Simulation summary

AgAlP2S6 [C2] was studied in r2SCAN+D4, where its mean atomic volume equals 20 A^3/atom.
Within r2SCAN, triclinic Pd-Au-Cd compound Pd7Au4Cd [P-1, No. 2] (remark: on (001)) is found to have a potential of zero charge (r2SCAN) of 0.57 V and an area-specific electrochemical double-layer capacitance at the r2SCAN level of 13.9 μF/cm².
Ce2NiAl4Ge2 [I4/mmm] was studied in r2SCAN, where its rigidity modulus equals 64 GPa and its Young modulus equals 153 GPa.
Within r2SCAN, the (111) surface of Pd4AuCd3 [Pmmm] is found to have an E_surf of 1.3 J/m2.
Within r2SCANh, rhombohedral magnesium zirconium tin oxide Mg16ZrSn15O48 [R3, No. 146] is found to have a calculated bandgap energy of 4.6 eV.
Sr2MnMoO6 [P21/c] was studied in r2SCAN, where its mass density equals 5.53 g/cm^3, its E_hull (compound itself excluded from the hull) equals -3 meV per atom and its E_coh per atom equals 5.63 eV per atom. Experimentally, Sr2MnMoO6 ((NH4)3FeF6 type, Fm-3m) has a density of 5.516 g/cm³ (X-ray density).
tetragonal Mn-Ru-Sn compound MnRuSn4 [I422, No. 97] was studied in r2SCAN, where its E_form equals -0.1 eV per atom.
Ta7Al [Im-3m] was studied in r2SCAN, where its mass density equals 15.17 g/cm^3, its E_hull (compound itself excluded from the hull) equals 56 meV per atom, its E_coh per atom equals 7.48 eV per atom and its DOS(EF) equals 0.96 per eV per atom.